MnO6PtTe (#163)
functional: hybrid DFT (HSE06)
maximum absolute site-projected moment within Mn spheres: 4.32 Bohr magnetons

Ba3Ir2O9Y (#164)
functional: hybrid DFT (HSE06)
maximum absolute site-projected moment within Ir spheres: 0.75 Bohr magnetons
maximum absolute site-projected moment within O spheres: 0.21 Bohr magnetons

O10Pb2Se3V (#14)
functional: hybrid DFT (HSE06)
maximum absolute site-projected moment within V spheres: 0.73 Bohr magnetons
maximum absolute site-projected moment within O spheres: 0.10 Bohr magnetons

CuF4Ni (#14)
functional: hybrid DFT (HSE06)
maximum absolute site-projected moment within Ni spheres: 1.75 Bohr magnetons
maximum absolute site-projected moment within Cu spheres: 0.82 Bohr magnetons

O6OsSrTi (#5)
functional: hybrid DFT (HSE06)
maximum absolute site-projected moment within Os spheres: 0.85 Bohr magnetons

Cs3F9Ni2Tl (#164)
functional: hybrid DFT (HSE06)
maximum absolute site-projected moment within Ni spheres: 1.73 Bohr magnetons
maximum absolute site-projected moment within Tl spheres: 0.24 Bohr magnetons

C14H10CuN2O8 (P-1)
functional: hybrid DFT (HSE06)
maximum absolute site-projected moment within Cu spheres: 0.74 Bohr magnetons

CrNa4O8Sc3 (#166)
functional: hybrid DFT (HSE06)
maximum absolute site-projected moment within Cr spheres: 2.53 Bohr magnetons

F6K2NaZn (#225)
functional: hybrid DFT (HSE06)
maximum absolute site-projected moment within Zn spheres: 0.31 Bohr magnetons
maximum absolute site-projected moment within F spheres: 0.17 Bohr magnetons

Cl8K3MnNa3 (#166)
functional: hybrid DFT (HSE06)
maximum absolute site-projected moment within Mn spheres: 4.54 Bohr magnetons

Cs2I6SrV (#225)
functional: hybrid DFT (HSE06)
maximum absolute site-projected moment within V spheres: 2.69 Bohr magnetons

Li2O6TiV2 (#2)
functional: hybrid DFT (HSE06)
maximum absolute site-projected moment within V spheres: 1.49 Bohr magnetons

AcFeIrO6 (#149)
functional: hybrid DFT (HSE06)
maximum absolute site-projected moment within Fe spheres: 4.01 Bohr magnetons
maximum absolute site-projected moment within Ir spheres: 1.23 Bohr magnetons

Ag4MgF7 (C2/m)
functional: hybrid DFT (HSE06)
maximum absolute site-projected moment within Ag spheres: 0.21 Bohr magnetons

CdCuF4 (#140)
functional: hybrid DFT (HSE06)
maximum absolute site-projected moment within Cu spheres: 0.81 Bohr magnetons

FeIrO8Rh2 (#65)
functional: hybrid DFT (HSE06)
maximum absolute site-projected moment within Fe spheres: 3.99 Bohr magnetons
maximum absolute site-projected moment within Rh spheres: 0.50 Bohr magnetons
maximum absolute site-projected moment within O spheres: 0.19 Bohr magnetons